First-principles data

We ran PBE+D3(BJ) on WMoSe4 (Pmma) (-1% biaxial strain in the (100) plane) and found that its energy difference ΔE with respect to the unstrained lattice is 3.089 meV atom⁻¹ and its average in-plane stress (tensile positive) is -2.360 GPa.
When an ultrathin sheet of MoSe$_{2}$ (under an in-plane biaxial strain of -1%) is calculated with Stillinger-Weber (force field), the energy difference ΔE with respect to the unstrained lattice is 2.735 meV atom⁻¹ and the mean normal membrane stress (tension positive) is -1.414 N/m.
We ran GGA-PBEsol on Ruddlesden-Popper O$_{4}$Sr$_{2}$Zr (I4/mmm) (uniaxially strained by +1% along [110], zero transverse strain) and found that its energy difference ΔE with respect to the unstrained lattice is 0.872 meV atom⁻¹ and its σ$_{uniaxial}$ (tensile > 0) is 2.031 GPa.
We ran MACE-MPA-0 (machine-learned potential) on O$_{4}$TiV (Cmmm) (uniaxially strained by -3% along [010], zero transverse strain) and found that its energy difference ΔE with respect to the unstrained lattice is 11.61 meV atom⁻¹ and its σ$_{uniaxial}$ (tensile > 0) is -12.23 GPa.
When Ge5Sn3 (P3m1) (-2.4% uniaxial strain along [0001]) is calculated with GFN1-xTB (tight binding), the energy difference ΔE with respect to the unstrained lattice is 4.566 meV atom⁻¹ and the σ$_{uniaxial}$ (tensile > 0) is -2.268 GPa.
We ran PET-OMAD-S (machine-learned potential) on AsCa$_{3}$Sb (Pmm2) (+2% equibiaxial strain in (001), other strain components zero) and found that its energy difference ΔE with respect to the unstrained lattice is 6.387 meV atom⁻¹ and its average in-plane stress (tensile positive) is 1.410 GPa.
When ordered W$_{0.5}$Mo$_{0.5}$O$_{3}$ (P4cc) (biaxially strained by -0.5% in the (001) plane) is calculated with GGA-PBEsol, the energy difference ΔE with respect to the unstrained lattice is 0.596 meV atom⁻¹ and the average in-plane stress (tensile positive) is -0.787 GPa.
We ran GGA-PBE on 10H-CSi (P3m1) (+1.2% [1$\bar{1}$00] uniaxial strain) and found that its energy difference ΔE with respect to the unstrained lattice is 2.115 meV atom⁻¹ and its σ$_{uniaxial}$ (tensile > 0) is 5.434 GPa.